Within r²SCAN, Cu2GaAlO4 [P-3m1] is found to have a density of 5.75 g/cm³, an energy above competing phases of 10 meV/atom and a cohesive energy of 5.09 eV/atom.

Ga3O3(AsO4) [#160] was studied in r²SCAN, where its density equals 5.18 g/cm³, its energy above competing phases equals 16 meV/atom and its cohesive energy equals 4.68 eV/atom.

Within r2SCAN+rVV10, CsHgScTe3 [#63] is found to have a density of 6.04 g/cm³, an energy above competing phases of 5 meV/atom and a cohesive energy of 3.24 eV/atom.

RuSi2 [#64] was studied in r²SCAN, where its density equals 6.25 g/cm³, its energy above competing phases equals -46 meV/atom and its cohesive energy equals 5.77 eV/atom.

NaMgBi [#189] was studied in r2SCAN+rVV10, where its density equals 5.21 g/cm³, its cohesive energy equals 2.28 eV/atom and its states at Fermi level equals 0.043 per eV per atom.

Within HSE06, Gd15LuCu16O48 [#146] is found to have a density of 8.27 g/cm³ and an energy above competing phases of 127 meV/atom.

KNbWO6 [#46] was studied in r²SCAN, where its density equals 4.81 g/cm³, its energy above competing phases equals -6 meV/atom and its cohesive energy equals 6.19 eV/atom.

Within r²SCAN, CsAu3In4 [#62] (no spin) is found to have a density of 8.27 g/cm³, a cohesive energy of 2.82 eV/atom and a states at Fermi level of 0.387 per eV per atom.

Within r²SCAN, NbRh [#123] is found to have a density of 10.40 g/cm³, an energy above competing phases of 0 meV/atom, a cohesive energy of 6.39 eV/atom and a states at Fermi level of 0.79 per eV per atom.

Within r²SCAN, LaNbN2 [#62] is found to have a density of 7.64 g/cm³, an energy above competing phases of 9 meV/atom, a cohesive energy of 6.43 eV/atom and a states at Fermi level of 0.30 per eV per atom.

MgZrBi [#129] was studied in r²SCAN, where its density equals 7.36 g/cm³, its energy above competing phases equals -98 meV/atom, its cohesive energy equals 3.66 eV/atom and its states at Fermi level equals 0.24 per eV per atom.

Within optB86b-vdW, Sr2CdAs2 [#36] is found to have a density of 5.11 g/cm³ and an energy above competing phases of -67 meV/atom.